Compound  Symmetry  System  Method  Remark  Result
amorphous InGaZnO4 cooled from the melt at 3 K/ps  -  metal with a share of the trapped electrons at an O vacancy (charge 0)  HSE06 ΔSCF on r²SCAN geometries  not checked against measurements; a learned potential made the glass; some sites may ionize in a larger cell; some sites include a lasting rearrangement of the glass  avg. ΔBE(In 3d) (9 sites bonded to 5 O, vs. mean In BE of the defect-free film) -0.43 eV
a-In–Ga–Zn–O with cation ratio In:Ga:Zn = 2:3:1  -  In atom (with a share of the trapped electrons; neighbours O at 2.09, 2.16, 2.27 and 2.50 Å; nearest metal In at 2.92 Å; 1.61 Å from the defect) at an O vacancy holding one H (charge -1; as H on metal; the missing O was bonded to 2 In and 2 Ga; nearest metals In at 1.6 Å, In at 2.1 Å, Ga at 2.2 Å, Ga at 2.3 Å and Zn at 3.4 Å)  r²SCAN ΔSCF  not checked against measurements; a learned potential made the glass; metals trap two of the electrons, and in HSE06 such forms are almost never as stable as charge +1; without the cell's charged background, about 0.2 eV higher per unit of positive charge  XPS chemical shift ΔE_b of the In 3d level relative to its mean in the defect-free film -0.28 eV
a-In–Ga–Zn–O with cation ratio In:Ga:Zn = 5:1:6  -  In atom (with a share of the trapped electrons; neighbours O at 2.08, 2.16 and 2.55 Å; nearest metal Zn at 2.50 Å; 3.32 Å from the defect) at an O vacancy holding one H (charge -1; as H on metal; the missing O was bonded to 3 In and 1 Zn; nearest metals Zn at 1.7 Å, In at 1.9 Å, In at 2.7 Å, Zn at 3.1 Å and In at 3.2 Å)  HSE06 ΔSCF on r²SCAN geometries  not checked against measurements; a learned potential made the glass; metals trap two of the electrons, and in HSE06 such forms are almost never as stable as charge +1; without the cell's charged background, about 0.2 eV higher per unit of positive charge  XPS chemical shift ΔE_b of the In 3d level relative to its mean in the defect-free film -0.02 eV
amorphous In-Ga-Zn oxide (In:Ga:Zn = 1:3:6)  -  In atom (with a share of the trapped electrons; neighbours O at 2.06, 2.11 and 2.18 Å; nearest metal Ga at 2.63 Å; 1.62 Å from the defect) at an O vacancy (charge 0; the missing O was bonded to 1 In, 1 Ga and 2 Zn; nearest metals In at 1.6 Å, Ga at 1.9 Å, Zn at 2.1 Å, Zn at 2.1 Å and Zn at 3.5 Å)  LAK ΔSCF on r²SCAN geometries  not checked against measurements; a learned potential made the glass  XPS chemical shift ΔE_b of the In 3d level relative to its mean in the defect-free film 0.15 eV
amorphous In2O3  -  In atom (neighbours O at 2.08, 2.14, 2.26, 2.29 and 2.32 Å; H at 1.85 Å; nearest metal In at 3.04 Å; 1.85 Å from the defect) at an O vacancy holding one H (charge -1; as H on metal; the missing O was bonded to 4 In; nearest metals In at 1.9 Å, In at 2.2 Å, In at 2.4 Å, In at 2.4 Å and In at 3.4 Å)  r²SCAN ΔSCF  not checked against measurements; a learned potential made the glass; it may ionize in a larger cell; metals trap two of the electrons, and in HSE06 such forms are almost never as stable as charge +1; includes a lasting rearrangement of the glass; without the cell's charged background, about 0.2 eV higher per unit of positive charge  XPS chemical shift ΔE_b of the In 3d level relative to its mean in the defect-free film -0.26 eV
a-In-Zn-O (cation ratio In:Zn = 2:1)  -  In atom (neighbours O at 2.10, 2.20, 2.25, 2.27 and 2.42 Å; H at 1.80 Å; nearest metal In at 3.02 Å; 1.8 Å from the defect) at interstitial H (charge -1; as H on metal; nearest metals In at 1.8 Å, In at 1.9 Å, Zn at 2.9 Å, In at 3.0 Å and In at 3.2 Å)  LAK ΔSCF on r²SCAN geometries  not checked against measurements; a learned potential made the glass; usually not the lowest form at this charge; without the cell's charged background, about 0.2 eV higher per unit of positive charge  XPS chemical shift ΔE_b of the In 3d level relative to its mean in the defect-free film 0.21 eV
zinc-blende CdTe  F-43m  In on Cd's site next to P on Te's site, charge 0, atom: In with 1 P at 2.51 Å and 3 Te at 2.87 Å, part of the defect  HSE06 ΔSCF on r²SCAN geometries  such values missed their lab check, which had only other elements  In 3d core-level shift with respect to In_Cd in the +1 charge state -0.55 eV
a-In–Ga–Zn–O with cation ratio In:Ga:Zn = 2:1:2  -  In atom (neighbours O at 2.09, 2.10, 2.14, 2.16 and 2.18 Å; nearest metal Zn at 2.96 Å; 2.33 Å from the defect) at an O vacancy (charge +2; the missing O was bonded to 3 In; nearest metals In at 2.3 Å, In at 2.4 Å, In at 2.5 Å, Zn at 3.2 Å and In at 3.4 Å)  LAK ΔSCF on r²SCAN geometries  not checked against measurements; a learned potential made the glass; includes a lasting rearrangement of the glass; without the cell's charged background, about 0.2 eV higher per unit of positive charge  XPS chemical shift ΔE_b of the In 3d level relative to its mean in the defect-free film 0.31 eV
a-In–Ga–Zn–O with cation ratio In:Ga:Zn = 2:1:3  -  In atom (neighbours O at 2.03, 2.05, 2.07 and 2.12 Å; nearest metal In at 3.11 Å; 2.44 Å from the defect) at an O vacancy (charge +2; the missing O was bonded to 2 In and 1 Zn; nearest metals Zn at 2.1 Å, In at 2.4 Å, In at 2.8 Å, Zn at 3.1 Å and Zn at 3.1 Å)  LAK ΔSCF on r²SCAN geometries  not checked against measurements; a learned potential made the glass; includes a lasting rearrangement of the glass; without the cell's charged background, about 0.2 eV higher per unit of positive charge  XPS chemical shift ΔE_b of the In 3d level relative to its mean in the defect-free film 0.36 eV
amorphous In-Ga-Zn oxide (In:Ga:Zn = 2:1:1)  -  In atom (neighbours O at 2.06, 2.08, 2.12, 2.12 and 2.39 Å; nearest metal In at 3.10 Å; 2.15 Å from the defect) at an O vacancy (charge +2; the missing O was bonded to 3 In and 1 Ga; nearest metals In at 2.2 Å, In at 2.3 Å, Ga at 2.4 Å, In at 2.5 Å and In at 3.3 Å)  r²SCAN ΔSCF  not checked against measurements; a learned potential made the glass; without the cell's charged background, about 0.2 eV higher per unit of positive charge  XPS chemical shift ΔE_b of the In 3d level relative to its mean in the defect-free film 0.59 eV
germanium  -  Si–In complex (Si_Ge–In_Ge), at the measured lattice, charge -1, atom: In with 1 Si at 2.52 Å and 3 Ge at 2.56 Å, part of the defect  HSE06 ΔSCF on r²SCAN geometries  such values missed their lab check, which had only other elements; one k-point can split like atoms by about 0.3 eV  In 3d core-level shift with respect to In_Ge in the -1 charge state -0.01 eV
a-HfO2 on a-InGaZnO4  -  In atom (bonded to 5 O at 2.03 to 2.29 Å; 2.7 Å from the defect's centre; 1.3 Å into the amorphous InGaZnO4 from the interface) at an O vacancy (charge +2; 2.4 Å into the amorphous InGaZnO4 from the interface) in a stack  HSE06 ΔSCF  atoms' shifts narrowly missed their lab check; one small model of the interface; includes a wider rearrangement of the stack; atoms move off their sites  In 3d BE shift (reference: mean peak position inside the amorphous InGaZnO4, defect absent) 0.29 eV